Calculations on gaseous AlF3(CO) (name: carbonyltrifluoroaluminium) with PBE0-D3(BJ)//ωB97X-D3(BJ) (remark: not checked against measurements) yield a vertical ionization energy of 13.57 eV, a VEA of 0.34 eV, an adiabatic EA of 1.48 eV and a vertical photodetachment energy of the anion of 2.70 eV.
Calculations on gaseous ScCp (name: (cyclopentadienyl)scandium) with ωB97M-V//ωB97X-D3(BJ) (remark: the singlet is spin-contaminated, so the true gap is probably about twice this) yield a singlet–triplet electronic energy gap (ES − ET) of 0.12 eV.